[DFT-PBEsol] rock-salt TiN in Fm-3m: c44 = 169.9 GPa, Poisson's ratio from the Hill-averaged bulk and shear moduli = 0.229, longitudinal sound velocity vl (polycrystalline) = 10.14 km s⁻¹, polycrystalline transverse sound velocity = 6.017 km s⁻¹, elastic Debye temperature θD = 943.7 K; vs experiment: C44 163 GPa (cubic), Poisson's ratio 0.22 (ceramic), longitudinal speed of sound 9.4 km/s (Brillouin scattering), transverse speed of sound 5.72 km/s (Brillouin scattering), Debye temperature 636 K (B1, calorimetric, computed per mole of metal atoms, not per mole of all atoms, low-temperature specific heat)
[DFT-r2SCAN] LiMn2Te4 in Fd-3m, non-spin-polarized (remark: doubtful): N(E) within ~0.4 eV of EF = 1.673 states/eV per atom
[HSE06@PBE] Li2NbBiO6 in R-3: theoretical band gap = 2.5 eV
[DFT (LDA)] SnMo3SeTe7 in P3m1: cell volume per atom = 24 Å³ per atom